DFT results

r²SCAN gives an O atom (bonded to 3 Ga and 1 Zn; 3.90 Å from the defect) at interstitial H (charge +1; as a hydroxyl; nearest metals Zn at 2.3 Å, Zn at 2.4 Å, In at 2.5 Å, Ga at 2.7 Å and Ga at 3.4 Å) in amorphous InGaZnO4 of low density (5.53 g/cm³) (remark: not checked against measurements; a learned potential made the glass; without the cell's charged background, about 0.2 eV higher per unit of positive charge; with the core hole its sign may differ) an initial-state contribution to the O 1s binding energy shift from the average over O atoms in the defect-free film of 0.24 eV and an initial-state oxygen 1s core-electron binding energy minus that of the same atom without the defect of 0.19 eV.